Simulation summary

Q: What does BEEF-vdW, on RPBE's structures give for the (110) surface of PaNi4Pt (F-43m)?
A: The ΔE_ads of H* (DFT, BEEF-vdW) is -0.58 eV, the ΔE_ads of S* (DFT, BEEF-vdW) is -2.45 eV and the difference in adsorption energies ΔE_ads(H) − ΔE_ads(S) at the BEEF-vdW level is 1.88 eV.

Task: estimate the r²SCAN result for orthorhombic Ho5 In2 Te2 (Cmce).
Answer: enthalpy of formation -0.99 eV per atom

Task: estimate the r²SCAN result for triclinic As12 Ge7 P4 Ru1 Zn8 (P1).
Answer: volume per atom 21.7 Å3/atom

Q: What does r²SCAN+D4 give for orthorhombic Bi3 Hf4 Te1 (Pmmn)?
A: The density ρ is 11.56 g/cm3, the E_compound − E_competing phases is -10 meV per atom and the Fermi-level density of states is 0.41 per eV per atom.

Q: What does RPBE give for the (001) surface of tetragonal O1 Sc2 (I4_1/amd)?
A: The RPBE ΔE_ads(*H) is -0.76 eV.

Task: estimate the PET-MAD result for the (31-1) surface of monoclinic Ca2 Mn3 O8 (C2/m).
Answer: non-dissociative CH4 adsorption energy for structures optimised and evaluated with a machine-learning interatomic potential -0.30 eV

Task: estimate the RPA, on RPBE's structures result for the (100) surface of monoclinic Rh2 Sc3 Y2 (C2/c) (sites: 1).
Answer: RPA adsorption energy of O -3.81 eV, OH adsorption energy (RPA) -2.73 eV and adsorption energy difference (O minus OH) in the random phase approximation -1.08 eV

Task: estimate the r²SCAN result for CuAlOSe (P4/nmm).
Answer: bulk modulus B 114 GPa

Q: What does HSE06+D3 give for orthorhombic S1 Se2 Zn3 (Cmc2_1)?
A: The theoretical bandgap energy is 2.87 eV.

Q: What does r²SCAN+DMFT at 600 K with a fixed double counting give for B2 MnZn (Pm-3m) (double counting: fixed, kelvin: 600)?
A: The share of the density of states projected onto magnetic ions at the poorer gap edge in dynamical mean-field theory (0 if there is no gap or a wide band sets it) is 0.00 %.

Task: estimate the r²SCAN result for trigonal Sn7 Zr10 (P-31m).
Answer: bulk modulus B 111 GPa

Task: estimate the r²SCAN+rVV10, with faces that a learned potential relaxed and DFT didn't result for tetragonal As3 In4 S1 (I-42m) (face: (0 0 1)).
Answer: nanoparticle formation energy ΔEf at a size of 5 nm, using slab models relaxed only with a machine-learned interatomic potential -0.224 eV per atom

Q: What does a hydrogen-like model (on r²SCAN+rVV10's band mass) give for In on Si's site in Ge4SiSe6 (Cc) (remark: a hydrogen-like estimate)?
A: The acceptor ionisation energy (EA − EV) is 0.03 eV and the min(ET − EV, EC − ET) for the deepest defect level is 0.03 eV.

Q: What does r²SCAN+rVV10 give for cryolite-type Na3CuF6?
A: The density ρ is 3.49 g/cm3, the E_compound − E_competing phases is -58 meV per atom and the cohesive energy is 3.85 eV per atom.

Q: What does r²SCAN give for the (101) surface of tetragonal Ta1 V1 W1 (P4/nmm)?
A: The surface energy per unit area is 2.96 J/m2.

Q: What does r²SCAN give for the (02-21) surface of rhombohedral Fe3 Mn1 Zr2 (R-3m)?
A: The surface energy per unit area is 2.32 J/m2.

Task: estimate the r²SCAN result for tetragonal Pr6 Zn5 (I4/mmm).
Answer: elastic shear modulus 27 GPa and Young's modulus 68 GPa

Q: What does HSE06 give for cubic Hg3 Mg1 Te4 (P-43m)?
A: The theoretical bandgap energy is 0.77 eV.

Q: What does r²SCAN give for interstitial N in Sr3Al8 (Immm)?
A: The ΔM_tot of the cell on adding one N atom is 0.00 μ_B.

Q: What does r²SCAN+rVV10 give for Mg5CdS6 (C2/m)?
A: The magnetization M is 0.00 Bohr magnetons per atom.

Task: estimate the r²SCAN+U result for ZnMnO(AsO4) (Pnma).
Answer: elastic shear modulus 29 GPa and Young's modulus 75 GPa

Task: estimate the r²SCAN result for La8Hf15Ir16Hg (P-4m2) (no spin).
Answer: density ρ 13.11 g/cm3, cohesive energy 6.90 eV per atom and Fermi-level density of states 0.801 per eV per atom

Q: What does r²SCAN give for the (10-10) surface of hexagonal close-packed technetium?
A: The surface energy per unit area is 2.74 J/m2.

Q: What does r²SCAN+U give for interstitial O in La18Ni12O41 (Cm)?
A: The binding energy for single-O insertion is 1.61 eV, the relaxation volume Ω_rel of an interstitial oxygen atom is -6.5 Å^3, the ΔM_tot of the cell on adding one O atom is 0.00 μ_B and the absolute value of the volume change upon addition of a single oxygen atom is 6.5 Å^3.

Task: estimate the r²SCAN result for the (100) surface of monoclinic Al1 Ge1 Mn6 (C2/m).
Answer: surface energy per unit area 1.63 J/m2

Q: What does r²SCAN give for the (112) surface of Pd4CuGaP (P4/mmm) (remark: on (112), next to Pd)?
A: The energy barrier for H2S dissociation from the molecularly adsorbed state (r²SCAN) is 0.31 eV, the r2SCAN TS energy for H2S dissociation relative to the gas-phase molecule and clean surface is -0.29 eV and the EFS(H2S dissociation, adjacent fragments, r²SCAN) is -0.72 eV.

Q: What does the study of adsorption in HSE06+D4 (starting from r²SCAN's structures) give for the (001) surface of tetragonal B1 Co1 Sm1 (P4/nmm)?
A: The hydrogen adsorption energy E_ads at the HSE06-D4 level is -0.81 eV, the nitrogen adsorption energy E_ads at the HSE06-D4 level is -2.48 eV and the HSE06-D4 adsorption energy of H relative to that of N is 1.66 eV.

Q: What does r²SCAN+rVV10 give for tetragonal Li1 O4 Sc3 (I4/mmm)?
A: The density ρ is 4.16 g/cm3, the E_compound − E_competing phases is 20 meV per atom, the cohesive energy is 6.47 eV per atom and the Fermi-level density of states is 0.28 per eV per atom.

Q: What does r²SCAN+rVV10 give for interstitial Ar in BiIn2Te3 (Immm) (remark: with one In atom pushed out of its site)?
A: The relaxation volume Ω_rel of an interstitial argon atom is 55.4 Å^3.

Task: estimate the r²SCAN result for tetragonal O4 Sn1 Ti1 (I4_1md).
Answer: volume per atom 11.3 Å3/atom

Task: estimate the PBEsol result for Ti3GaC2 MAX phase.
Answer: bulk modulus B 173 GPa

Task: estimate the r²SCAN+rVV10 result for the (100) surface of orthorhombic Cu1 Na2 Sb1 (Cmcm).
Answer: IP 2.56 eV